{"compound": "α-cristobalite SiO2(101) surface with 4.9 single silanol groups per nm²", "system": "band of the Si-O stretch of OH bonded to Hf and Si (one mode per cell) at the reacting site before the step O-HfBr3* + H2O → O-HfBr2(OH)* + HBr (earlier: HfBr4 binds at O-H and loses Br as HBr), 1.6 nm² cell", "method": "r2SCAN+rVV10", "mean length of the stretching bonds [Å]": 1.677, "Cartesian force constant between the bond's two atoms (along the bond) [eV/Å²]": 18.4}